First-principles data

Formula & Space group & System & Theory & Remark & Result \\
\hline
tetragonal BaAu$_2$O$_4$ & I4$_1$/a & fluorine at the oxygen position (F$_{O}$) & r2SCAN with HSE06 band edges & further charges may be stable & unpaired electron count at charge +1 0.00; unpaired electron count at charge 0 1 \\
monoclinic ferrous oxide & C2/c & (11$\bar{1}$) slab, O-terminated, with 2 Fe beneath & r2SCAN+U & - & energy of the lowest unoccupied surface state below the CBM 0.49 eV; tensile surface stress τ averaged over in-plane directions 0.3 N/m \\
rhombohedral SnSb$_2$Te$_4$ & R$\bar{3}$m & - & hybrid DFT (HSE06) & - & calculated bandgap in the monolayer limit 0.88 eV \\
monoclinic hafnium dioxide & - & hydrogen-carbon pair (H$_{i}$–C$_{O}$) & hybrid DFT (HSE06) & C_O–H_i(+5) may not be converged & metastable (6+/5+) level relative to the valence band maximum 0.54 eV; metastable (6+/5+) level's depth below the conduction band minimum 5.15 eV; metastable (5+/4+) level relative to the valence band maximum 2.60 eV; metastable (5+/4+) level's depth below the conduction band minimum 3.09 eV \\